Simulation summary

1. clean Ta(110), surface Ta atom (bonded to H and 10 Ta; level with the adsorbate-free surface's top heavy atom; one of 2 alike) beside the adsorbed product of the step BH3 → BH2* + H*, adsorption density 0.81 nm⁻²: r2SCAN+rVV10 (remark: the product may have lower forms) r(Ta-H) 2.00 Å, shortest Ta-Ta bond distance 2.77 Å, maximum Ta–Ta bond length 3.30 Å